Calculated properties

compound & symmetry & theory & remark & elastic constant C11 [GPa] & elastic constant C12 [GPa] & elastic constant C13 [GPa] & elastic constant C33 [GPa] & elastic constant C44 [GPa] \\
\hline
tetragonal Ga$_{2}$O$_{2}$Se & I4/mmm & MACE-MPA-0 (machine-learned potential) & doubtful: the cell is unstable against strain in DFT & 185.4 & 143.4 & -3.68 & 96.24 & -40.60 \\